Calculations on an intact Ga-O bond near the interface of amorphous SiO2 on (-201) β-Ga2O3 (0.0 Å into the β-Ga2O3 from interface 1, total charge 0, reaction: Ga-O + NH3 → Ga-NH2 + H-O) with HISS (remark: one path at one site in one model; an end point may not be fully relaxed; the path dips below its start; not checked against measurements) yield an IS energy referenced to the separated reactants, neutral site and gas-phase NH3 of 0.18 eV.
Calculations on a regular Si-O bond near the interface of SiO2 on Si0.75Ge0.25(001) strained to Si (0.6 Å into the Si0.75Ge0.25 from interface 1, total charge 0, reaction: Si-O + NH3 → Si-NH2 + H-O) with r²SCAN+rVV10 (remark: one path at one site in one model; the bonds that change differ from those named; not checked against measurements) yield an IS energy referenced to the separated reactants, neutral site and gas-phase NH3 of 0.03 eV, an apparent reaction barrier measured from the isolated neutral site and gaseous NH3 of 1.88 eV and an energy of the final state with respect to the neutral site plus free NH3 of 1.63 eV.
With RPBE, we obtain for a regular Hf–O bond near the HfO2/Si(001) interface (1.7 Å into the amorphous HfO2 from interface 1, the upper (001) face of Si against HfO2, total charge 0, reaction: Hf-O + NH3 → Hf-NH2 + H-O) (remark: one path at one site in one model; the bonds that change differ from those named; not checked against measurements) an IS energy referenced to the separated reactants, neutral site and gas-phase NH3 of 1.83 eV, an apparent reaction barrier measured from the isolated neutral site and gaseous NH3 of 3.44 eV and an energy of the final state with respect to the neutral site plus free NH3 of 2.96 eV.